{"compound": "zinc-blende GaAs", "space_group": "F-43m", "method": "r2SCAN", "B_0 [GPa]": 72, "measured": "bulk modulus 75.4 GPa (single crystal, 298 K, from single-crystal elastic constants)"}
{"compound": "rhombohedral MgBeWMoN₄", "space_group": "R3m", "method": "r2SCAN", "B_0 [GPa]": 277}
{"compound": "cubic molybdenum monocarbide", "space_group": "Fm-3m", "method": "r2SCAN", "B_0 [GPa]": 349}
{"compound": "cubic Zr₂FePd", "space_group": "Fm-3m", "method": "r2SCAN", "B_0 [GPa]": 132}
{"compound": "NiAs-type aluminium phosphide", "method": "r²SCAN+rVV10", "B_0 [GPa]": 115, "measured": "AlP (F-43m): bulk modulus 95 GPa"}
{"compound": "SnGe7P16", "space_group": "P2/m", "method": "r2SCAN", "B_0 [GPa]": 18}
{"compound": "ZrV2H", "space_group": "C2", "method": "r2SCAN", "B_0 [GPa]": 125}
{"compound": "hexagonal TiNbMn₂Ge₂", "space_group": "P-62m", "method": "r2SCAN", "B_0 [GPa]": 134}
{"compound": "triclinic K₂SiC₂₃N(PF₆)F₆", "space_group": "P1", "method": "r²SCAN+rVV10", "B_0 [GPa]": 84}
{"compound": "triclinic Ba₃Si(BF₄)₄F₆", "space_group": "P1", "method": "r2SCAN", "B_0 [GPa]": 43}
{"compound": "hexagonal Mg₃BeFe₈O₁₆", "space_group": "P6₃mc", "method": "r2SCAN", "B_0 [GPa]": 178}
{"compound": "CaLaMgTaO6", "space_group": "R3", "method": "r2SCAN", "B_0 [GPa]": 141}
{"compound": "KLiMn5Cu2As5", "space_group": "P4/nmm", "method": "r2SCAN", "B_0 [GPa]": 43}
{"compound": "hexagonal RhSCl", "space_group": "P6₃mc", "method": "r2SCAN", "B_0 [GPa]": 27}
{"compound": "trigonal Cr₂Hg₂C", "space_group": "P-3m1", "method": "r2SCAN", "B_0 [GPa]": 104}
{"compound": "monoclinic V₃O₄", "space_group": "C2/c", "method": "r²SCAN+U", "B_0 [GPa]": 152}